DFT results

r2SCAN+rVV10 run on Ba2BeSb2 (Ibam) finished: cell volume per atom = 34 Å3/atom
r2SCAN run on orthorhombic Hf10Ge4Si8SbTe (Pmm2, No. 25) finished: elastic shear modulus = 84 GPa, tensile modulus = 207 GPa